DFT results

Calculations on Cs3ScU2Te6 (C2/m) with HSE06 yield a calculated least direct gap of 1.19 eV.